Calculated properties

When FeAg2F5 [Immm, no. 71] is calculated with r²SCAN+U and HSE06, the frequency of the strongest IR mode is 449 cm-1, the I_IR of the strongest band is 555 km/mol, the sum of IR intensities is 2174 km/mol and the max. polar LO freq. is 579 cm-1. When TaAlMg2N4 [Pmn21, no. 31] is calculated with DFT (r2SCAN), the frequency of the strongest IR mode is 647 cm-1, the I_IR of the strongest band is 2305 km/mol, the sum of IR intensities is 8311 km/mol and the max. polar LO freq. is 875 cm-1. We ran r²SCAN+U and HSE06 on FeOF [Pmn21, no. 31] and found that its frequency of the strongest IR mode is 462 cm-1, its I_IR of the strongest band is 669 km/mol, its sum of IR intensities is 2174 km/mol and its max. polar LO freq. is 771 cm-1. We ran r²SCAN+rVV10 and r²SCAN on C2H4N8O2Zn [C2/c] and found that its frequency of the strongest IR mode is 3450 cm-1, its I_IR of the strongest band is 2835 km/mol, its sum of IR intensities is 10294 km/mol and its max. polar LO freq. is 3498 cm-1. When Ni4TiHf2Sb4 [I-42m, no. 121] is calculated with DFT (r2SCAN), the frequency of the strongest IR mode is 257 cm-1, the I_IR of the strongest band is 889 km/mol, the sum of IR intensities is 2839 km/mol and the max. polar LO freq. is 272 cm-1. When CsSbO5H4 [P-1, no. 2] is calculated with DFT (r2SCAN), the frequency of the strongest IR mode is 3374 cm-1, the I_IR of the strongest band is 2715 km/mol, the sum of IR intensities is 8688 km/mol and the max. polar LO freq. is 3700 cm-1. When NiRb2F4 [I4/mmm, no. 139] is calculated with r²SCAN+U and HSE06, the frequency of the strongest IR mode is 243 cm-1, the I_IR of the strongest band is 349 km/mol, the sum of IR intensities is 1191 km/mol and the max. polar LO freq. is 450 cm-1. When Ta7NdO19 [P-6c2, no. 188] is calculated with DFT (r2SCAN), the frequency of the strongest IR mode is 271 cm-1, the I_IR of the strongest band is 6275 km/mol, the sum of IR intensities is 46327 km/mol and the max. polar LO freq. is 990 cm-1. When Ag2GeTeS2 [Imm2, no. 44] is calculated with r²SCAN+rVV10 and r²SCAN, the frequency of the strongest IR mode is 399 cm-1, the I_IR of the strongest band is 380 km/mol, the sum of IR intensities is 1228 km/mol and the max. polar LO freq. is 419 cm-1. When MnFeGaO4 [Imma] is calculated with r²SCAN+U and HSE06, the frequency of the strongest IR mode is 311 cm-1, the I_IR of the strongest band is 1075 km/mol, the sum of IR intensities is 5036 km/mol and the max. polar LO freq. is 649 cm-1. We ran r²SCAN+U and HSE06 on aeschynite-type WCrYO6 and found that its frequency of the strongest IR mode is 608 cm-1, its I_IR of the strongest band is 1490 km/mol, its sum of IR intensities is 11173 km/mol and its max. polar LO freq. is 895 cm-1. We ran DFT (r2SCAN) on Zr3Sr5F22 [P21212, no. 18] and found that its frequency of the strongest IR mode is 438 cm-1, its I_IR of the strongest band is 1066 km/mol, its sum of IR intensities is 9300 km/mol and its max. polar LO freq. is 558 cm-1.